DFT results

formula  symmetry  case  functional  remark  result
Ba2SrIrSe6  Fm-3m  -  HSE06  doubtful: a missing or small moment may come from starting with too little spin, or none  electronic density of states near the Fermi level (within about 0.2 eV) 1.099 states/eV per atom
Mn2C  Pnnm  uniaxial strain ∥ [010]: +1.6%  PBEsol  -  electronic density of states near the Fermi level (within about 0.2 eV) 1.197 states/eV per atom; spin polarization near EF 40.66 %; maximum atom-resolved spin moment 1.603 Bohr magnetons; MAE (positive for easy axis) -0.110 meV atom⁻¹; magnetocrystalline anisotropy constant K (K > 0 for an easy axis) -1.873 MJ/m³; orbital magnetic moment of the most magnetic element 0.006 Bohr magnetons
Sn4AgAuPd4  Pm  -  LDA  -  electronic density of states near the Fermi level (within about 0.2 eV) 0.347 states/eV per atom
Cu2Ge3  P63/mmc  in the Au2Ge3 lattice  LDA  -  electronic density of states near the Fermi level (within about 0.2 eV) 0.509 states/eV per atom
TaVCS2  P3m1  -  mBEEF  -  electronic density of states near the Fermi level (within about 0.2 eV) 0.304 states/eV per atom
Co3MnLa2P4  P-4m2  in the La2MnIr3P4 lattice  r2SCAN+SOC  -  electronic density of states near the Fermi level (within about 0.2 eV) 0.544 states/eV per atom; maximum atom-resolved spin moment 3.635 Bohr magnetons; max. abs. orbital moment on a single atom 0.070 Bohr magnetons
Cr4Mo2V3  P-3m1  under 10 GPa pressure  r²SCAN  -  electronic density of states near the Fermi level (within about 0.2 eV) 0.517 states/eV per atom
LiFeSe2  I-42d  -  r²SCAN  not the ground state; doubtful: it relaxed to a cell whose proportions differ from the given one's by over 8%  electronic density of states near the Fermi level (within about 0.2 eV) 0.312 states/eV per atom; spin polarization near EF -36.90 %; maximum atom-resolved spin moment 3.805 Bohr magnetons
TaRuNi2O6  R3  -  AM05  -  electronic density of states near the Fermi level (within about 0.2 eV) 0.635 states/eV per atom; spin polarization near EF -72.25 %; maximum atom-resolved spin moment 1.337 Bohr magnetons
Ba2Cd2Sb2O  I4/mmm  on the lattice of Ba2Sr2Sb2O  PBEsol  -  electronic density of states near the Fermi level (within about 0.2 eV) 0.291 states/eV per atom
Mo3Ti4Nb2  P-3m1  -  r²SCAN  -  electronic density of states near the Fermi level (within about 0.2 eV) 1.427 states/eV per atom
RhMnP  P-62m  -  HSE12s  -  electronic density of states near the Fermi level (within about 0.2 eV) 0.294 states/eV per atom; spin polarization near EF 7.94 %; maximum atom-resolved spin moment 4.439 Bohr magnetons